First-principles data

PBEsol predicts that Sn2ZnCa2 [C2/m] has a volume of 26 Å3/atom.
SevenNet-0 (machine-learned potential) gives Y2Li2SiS6 [Cc] a volume of 22 Å3/atom.